Calculated properties

| formula | space group | functional | energy of mixing from Cd3HgSeTe3 and Cd3HgSTe3 in the R3m structure [meV/atom] |
|---|---|---|---|
| Cd6Hg2SeSTe6 | No. 160 | DFT-LDA | 0.752 |